- monoclinic ZrO2 in P21/c, Cl on O's site next to Si on Zr's site, charge 0, spin 1/2, on the O site with 3 Zr at a mean 2.09 Å, about C1 symmetry, nucleus: Zr with 7 O at 2.05 to 2.31 Å, 3.3 Å from the atom with the most spin: r2SCAN on HSE06 geometries (remark: this charge is never the stable one) local spin population from Voronoi analysis 0.044 electrons
- sapphire (Al2O3), Ru at an interstitial site, charge +1, spin 1/2, about Ci symmetry, nucleus: Al with 6 O at 1.84 to 1.97 Å, 3.67 Å from the atom with the most spin, mean of 2 alike: PBEsol on HSE06 geometries local spin population from Voronoi analysis 0.001 electrons